Computed values

GGA-PBEsol gives a neutral Te-site vacancy (site 1 of 4) in Cd5Zn2Se3Te4 [No. 1] (supercell of 28 atoms) an average outward breathing displacement of the defect's nearest neighbours of -0.396 Å and a maximum atomic displacement in the host lattice of 0.985 Å.

r²SCAN predicts that a neutral O-site vacancy in K2TiRuO6 [No. 225] (supercell of 40 atoms) has an average outward breathing displacement of the defect's nearest neighbours of 0.138 Å and a maximum atomic displacement in the host lattice of 0.173 Å.

r²SCAN predicts that neutral Sb on the Cu site (site 1 of 2) in Pd5Cu2Sb [No. 69] (supercell of 32 atoms) has an average outward breathing displacement of the defect's nearest neighbours of 0.061 Å and a maximum atomic displacement in the host lattice of 0.114 Å.

r²SCAN gives a neutral Si vacancy (site 9 of 12) in GeSi12C3 [P1] (32-atom cell) an average outward breathing displacement of the defect's nearest neighbours of -0.483 Å and a maximum atomic displacement in the host lattice of 1.451 Å.

r²SCAN predicts that a neutral Zn-site vacancy in Ca3Pt7Zn2 [No. 12] (supercell of 36 atoms) has an average outward breathing displacement of the defect's nearest neighbours of -0.029 Å and a maximum atomic displacement in the host lattice of 0.276 Å.

r²SCAN gives neutral Pt on the Ga site in Pt4GaSn [No. 123] (supercell of 24 atoms) an average outward breathing displacement of the defect's nearest neighbours of 0.063 Å and a maximum atomic displacement in the host lattice of 0.066 Å.

r²SCAN predicts that neutral Mg on the Ge site in MgAg2GeTe4 [No. 121] (supercell of 32 atoms) has an average outward breathing displacement of the defect's nearest neighbours of 0.129 Å and a maximum atomic displacement in the host lattice of 0.208 Å.

GGA-PBEsol predicts that neutral Mn on the As site in RbMnAs [No. 129] (supercell of 24 atoms) (remark: doubtful: this method may have relaxed the cell to another structure than the given one) has an average outward breathing displacement of the defect's nearest neighbours of -0.088 Å and a maximum atomic displacement in the host lattice of 0.136 Å.